DFT results

Calculations on an unsupported 0.69-nm-thick nanosheet with (111) faces, made of titanium aluminide [P4/mmm, #123] (indices of the four-atom cell, 3 atomic layers, in a competing spin state with moments of up to 0.36 μB that sum to 0.85 μB) with PBEsol on rescaled r2SCAN geometries (remark: functionals differ widely on its moments) yield a total energy per 6-atom cell referenced to the spin configuration whose moments reach 0.11 μB and add up to 0.25 μB of 0.004 eV.